compound; method; formation energy [eV per atom]
rock-salt ScSe; r²SCAN+rVV10; -1.83